Calculated properties

r2SCAN predicts that iron(III) tantalate (FeTaO₄) (space group I4₁md) has a bulk modulus of 220 GPa.
r2SCAN predicts that CaCu5-type SrCu5 (space group P6/mmm) has a bulk modulus of 93 GPa.